First-principles data

compound	space group	theory	remark	enthalpy of formation [eV/atom]
ZnAl2SeTe3	P1	hybrid DFT (HSE06)	-	-0.7
Li2AgAs	P6_3/mmc	hybrid DFT (HSE06)	-	-0.6
AlIn2GaTe2SeS	Cm	optB86b-vdW	doubtful: it includes the strain energy of another functional's geometry	-0.4
BaNiBiO6	P312	TM	-	-1.2